We ran GGA-PBEsol on trigonal Li2AgF3 (P-3m1, trigonal) (6 GPa) and found that its median ħω of optical transitions is 7.993 eV.
When orthorhombic BaCaTi2O6 (Pmm2, orthorhombic) (+1.2% biaxial strain parallel to (100)) is calculated with evGW@r2SCAN, the computed Eg (direct) is 5.504 eV.
When CsNaOsO4 (I-4) is calculated with r2SCAN meta-GGA, the volume is 23.3 A^3/atom.
When trigonal Ga6P2AsSb3 (P3m1, trigonal) (+2% biaxial strain parallel to (0001)) is calculated with r2SCAN meta-GGA, the strain energy is 8.208 meV/atom and the average in-plane stress (tensile positive) is 2.674 GPa.
We ran PET-OMat-S (machine-learned potential) on triclinic BaSi7P10 (P1, triclinic) and found that its formation energy per atom is -0.31 eV/atom.
We ran r2SCAN+D3(BJ) on 2H-TaS2 (P63/mmc, hexagonal) and found that its a is 3.319 angstrom, its lattice constant c is 12.10 angstrom, its density ρ is 7.049 g cm⁻³, its mean NN distance is 2.466 angstrom, its shortest S nearest-neighbour distance is 2.466 angstrom and its longest center-to-vertex distance in the S coordination polyhedron is 2.466 angstrom. Experimentally, it has a = 3.316 Å (2H (C27)) and a density of 6.86 g/cm³ (hexagonal).
When GaAlSe3 (Cmc21) (+2% uniaxial strain along [001], other dimensions held) is calculated with BEEF-vdW (remark: doubtful: it relaxed to a cell whose proportions differ from the given one's by over 8%), the computed Eg (direct) is 1.092 eV.
When monoclinic Y3Ru2Zn4 (C2/m, monoclinic) (+3% biaxial strain parallel to (001)) is calculated with r2SCAN meta-GGA, the computed band-gap energy is 0.00 eV.